## Pb(OH)2 (space group C2/c, No. 15)
r²SCAN+rVV10 results
highest zone-centre vibrational wavenumber excluding the longitudinal-optical (LO) shift: 3555 cm-1
frequency of the most intense Raman mode in the 120–400 cm⁻¹ range: 356 cm-1
Raman efficiency of the most intense line between 120 and 400 cm⁻¹: 453.5 10⁻⁹ per cm and steradian
Raman efficiency summed over all non-longitudinal modes between 120 and 400 cm⁻¹: 589.9 10⁻⁹ per cm and steradian
Raman area ratio A_peak/A_total (strongest peak within 120–400 cm⁻¹ over full spectrum): 25 %

## HgBeCl4 (space group P4_2/m, No. 84)
r²SCAN+rVV10 results
highest zone-centre vibrational wavenumber excluding the longitudinal-optical (LO) shift: 688 cm-1
frequency of the most intense Raman mode in the 120–400 cm⁻¹ range: 337 cm-1
Raman efficiency of the most intense line between 120 and 400 cm⁻¹: 182.8 10⁻⁹ per cm and steradian
Raman efficiency summed over all non-longitudinal modes between 120 and 400 cm⁻¹: 340.8 10⁻⁹ per cm and steradian
Raman area ratio A_peak/A_total (strongest peak within 120–400 cm⁻¹ over full spectrum): 19 %

## BaPb2Cl6 (space group P-62m, No. 189)
r²SCAN+rVV10 results
highest zone-centre vibrational wavenumber excluding the longitudinal-optical (LO) shift: 238 cm-1

## Li2MgHfS4 (space group I-4, No. 82)
r2SCAN results
highest zone-centre vibrational wavenumber excluding the longitudinal-optical (LO) shift: 377 cm-1
frequency of the most intense Raman mode in the 120–400 cm⁻¹ range: 377 cm-1
Raman efficiency of the most intense line between 120 and 400 cm⁻¹: 135.8 10⁻⁹ per cm and steradian
Raman efficiency summed over all non-longitudinal modes between 120 and 400 cm⁻¹: 468.5 10⁻⁹ per cm and steradian
Raman area ratio A_peak/A_total (strongest peak within 120–400 cm⁻¹ over full spectrum): 29 %